First-principles data

compound, case, theory, remark, result
adsorbate-free hexagonal-phase La2O3(0001), "ordered monolayer of the thiol C8H18S (R-SH → RS* + H*, R = octyl, H* on a surface anion)", rev-vdW-DF2, "not checked against measurements; a small difference, which magnifies errors; at one density or more, includes a rearrangement of the surface", "ΔE per added molecule (2.99 → 3.74 molecules/nm², ΔE < 0 favorable) -3.2 eV; ΔE per added molecule (3.74 → 4.99 molecules/nm², ΔE < 0 favorable) 0.1 eV"
clean platinum (111) surface, "ordered monolayer of the carboxylic acid C13H10O2 (R-COOH → RCOO* + ½ H2, R = biphenyl-4-yl)", r²SCAN+rVV10 on rev-vdW-DF2 geometries, "not checked against measurements; a small difference, which magnifies errors", "ΔE per added molecule (3.75 → 4.28 molecules/nm², ΔE < 0 favorable) -1.8 eV; ΔE per added molecule (4.28 → 5.00 molecules/nm², ΔE < 0 favorable) -1.4 eV"
unpassivated (110) face of rutile-structured SnO2, "ordered monolayer of the alcohol C8H18O (R-OH → RO* + H*, R = octyl, H* on a surface anion)", BEEF-vdW on rev-vdW-DF2 geometries, "not checked against measurements; sensitive to the slab's thickness; a small difference, which magnifies errors; at one density or more, protons moved, so the layer isn't quite the equation's product", "ΔE per added molecule (3.11 → 4.66 molecules/nm², ΔE < 0 favorable) -0.4 eV"
unpassivated (110) face of rutile-structured TiO2, "ordered monolayer of the carboxylic acid C7H6O2 (R-COOH → RCOO* + H*, R = phenyl, H* on a surface anion)", optB88-vdW on rev-vdW-DF2 geometries, "not checked against measurements; sensitive to the slab's thickness; a small difference, which magnifies errors", "ΔE per added molecule (2.61 → 3.49 molecules/nm², ΔE < 0 favorable) -1.8 eV"